First-principles data

| compound | space group | system | functional | remark | result |
|---|---|---|---|---|---|
| β-gallia | C2/m, No. 12 | interstitial carbon atom, charge state +4, free-carrier scattering neglected, defect concentration 1 × 10²⁰ cm⁻³, directionally averaged | PBEsol (partly with r2SCAN force constants) + T-matrix and Boltzmann transport | the same calculation in r2SCAN missed its lab check on dopants that give free carriers; the defect's scattering is probably a little low; probably a little high, from the phonon mesh; rough, as a distortion around the defect is nearly unstable | lattice thermal conductivity reduction at 300 K 48 %; extra thermal resistivity at T = 300 K 56 m K/kW |
| interfacial diffusion of Mg at the Cu(111)/Ti(0001) coincidence interface | - | surface cell ratio 4:3, misorientation 30°, Ti strain ε1 = -0.6%, ε2 = -0.6% | r²SCAN | this method missed its lab check; an idealized interface; may depend on the cell's width | activation energy in the easiest direction minus the bulk value -0.18 eV; Ea,gb(min) − Ea,bulk + ΔE_seg -0.18 eV |